With r²SCAN on HSE06 geometries, we obtain for $\mathrm{Re_{C}}$ in cubic diamond (C) (charge 0, spin 1/2, about D2d symmetry, nucleus: C with 4 C at 1.51 to 1.56 Å, 2.6 Å from the atom with the most spin, mean of 8 alike) (remark: in a test radical the isotropic part was over 25% off the all-electron value) an A$_{iso}$(¹³C) of 11.2 MHz and a b(¹³C) (where A∥ = a + 2b) of 1.51 MHz.